O vacancy near the amorphous SiO2/amorphous InGaZnO4 interface, at a depth of 0.8 Å in amorphous InGaZnO4 from interface 1, with 1 Ga, 1 In and 1 Si nearest neighbors | r2SCAN meta-GGA (remark: one site in one model; one charge is only metastable; the glass itself may hold the carrier; the same calculation in HSE06 missed its lab check) | transition level above valence band of amorphous InGaZnO4 (+1/0): 1.76 eV
Ga vacancy (V_Ga) near the interface of an a-Al2O3 film on a-InGaZnO4, 0.4 Å into the a-InGaZnO4 from interface 1 | HSE06 hybrid DFT (remark: one site in one model; a metastable level; the glass itself may hold the carrier; includes a wider rearrangement of the stack; this method missed its lab check) | transition level above valence band of amorphous InGaZnO4 (+2/+1): 0.55 eV | transition level above valence band of amorphous InGaZnO4 (+1/0): 2.38 eV